Calculated properties

In experiments on ZnS (F-43m), the band gap is 3.68 eV (cubic, 298 K). At the r2SCAN with independent particles and HSE06's gap, where absorption reaches 1 per μm level, cubic zinc(II) sulfide (at the r2SCAN geometry) shows a calculated E_g^opt of 3.40 eV.